Simulation summary

PBE run on Ni₂CoIrSi₄ (Pm), biaxially strained by +2.4% in the (001) plane, cell otherwise fixed finished: density of states within about 0.2 eV of the Fermi level = 0.366 states/eV per atom
PBE run on eta-Sn₄Au (Ccce), -0.75% (001) biaxial strain finished: density of states within about 0.2 eV of the Fermi level = 0.426 states/eV per atom, mean in-plane stress, positive in tension = -0.560 GPa
PBE run on Fe2CuNi (P3m1) finished: density of states within about 0.2 eV of the Fermi level = 0.838 states/eV per atom, mean Fermi velocity = 3.176 10⁵ m/s, spin polarisation near the Fermi level = -54.81 %, largest spin moment on one atom = 2.539 μB, Drude plasma energy (mean over directions) = 5.489 eV, Drude plasma energy (in the basal plane) = 5.809 eV
LDA run on NbRuN₂ (I4₁/amd) finished: density of states within about 0.2 eV of the Fermi level = 0.625 states/eV per atom
WC run on AgAu₂Ge (P6̄m2) finished: density of states within about 0.2 eV of the Fermi level = 0.444 states/eV per atom, mean Fermi velocity = 8.221 10⁵ m/s
r²SCAN run on MoTiSi₂ (Pmc2₁), +2.25% (100) biaxial strain finished: density of states within about 0.2 eV of the Fermi level = 0.749 states/eV per atom
LDA+U run on NbFeBa₂O₆ (P4/mmm), -1.5% (001) biaxial strain (remark: not the ground state) finished: density of states within about 0.2 eV of the Fermi level = 0.054 states/eV per atom, spin polarisation near the Fermi level = 18.64 %, largest spin moment on one atom = 4.217 μB
r²SCAN+rVV10 run on Ti4Hf2CN (P-3m1) finished: density of states within about 0.2 eV of the Fermi level = 0.737 states/eV per atom